| crystal | symmetry | case | theory | remark | result |
|---|---|---|---|---|---|
| Co1 Ni1 Sc2 Zn2 Zr2 | I4mm | P = 4 GPa | DFT (r2SCAN) | doubtful: the average over energy may be far from the value at the Fermi level itself, and can even change the other way | average DOS within approximately ±0.2 eV of the Fermi level 0.756 states/eV per atom |
| Cu1 Ru2 | P-6m2 | at the lattice parameters of Ru₂Rh | DFT (LDA) | - | average DOS within approximately ±0.2 eV of the Fermi level 0.919 states/eV per atom; largest on-site spin moment 0.000 μ_B; spin polarisation in the vicinity of the Fermi level -0.14 % |
| Co1 Cr1 Fe1 Pb1 | F-43m | - | DFT (PBEsol) | - | average DOS within approximately ±0.2 eV of the Fermi level 0.893 states/eV per atom; average electron speed at the Fermi level 1.508 10⁵ m/s; spin polarisation in the vicinity of the Fermi level 85.44 %; largest on-site spin moment 2.125 μ_B |
| Hf2 Sb1 W1 | P4/mmm | - | rVV10 | - | average DOS within approximately ±0.2 eV of the Fermi level 0.743 states/eV per atom; average electron speed at the Fermi level 3.971 10⁵ m/s |